Calculations on NbTa5Mo6 in Immm (at 3 GPa) with r2SCAN meta-GGA yield an average volume per atom of 16.4 Å³ per atom.